{"formula": "bulk crystalline LaF3", "sg": "P-3c1", "case": "etch reaction LaF3(s) + PMe3(g) → LaF3(PMe3)(g)", "xc": "r2SCAN+rVV10", "overall reaction energy, normalized per atom removed [eV]": 3.68}
{"formula": "CHC* → CH* + C* on Co/Si-terminated CoSi(100)", "xc": "RPBE//rev-vdW-DF2", "remark": "not checked against measurements; the surface itself rearranges", "energy of reaction with all species adsorbed separately [eV]": 1.03}
{"formula": "TaF3 adsorbed on Al-terminated Al3Ta(110)", "xc": "optB88-vdW//rev-vdW-DF2", "remark": "the same calculation in rev-vdW-DF2 missed its lab check on binding energies", "Gibbs free energy change on adsorption (harmonic) at 200 °C and 10 Pa [eV]": -2.02, "Gibbs free energy change on adsorption (harmonic) at 300 °C and 10 Pa [eV]": -1.75, "Gibbs free energy change on adsorption (harmonic) at 400 °C and 10 Pa [eV]": -1.48}
{"formula": "bond scission in CCHCHC* to give CHCHC* and a carbon adatom on the Al-terminated (110) facet of γ-TiAl", "xc": "rev-vdW-DF2", "remark": "not checked against measurements", "energy of reaction with all species adsorbed separately [eV]": 0.48}